Simulation summary

alpha-quartz-type BeF₂, +0.75% (0001) biaxial strain
functional: PBEsol
calculated smallest direct gap: 8.495 eV

BiTaF₈ in No. 65
functional: HSE06@PBE
calculated smallest direct gap: 5.047 eV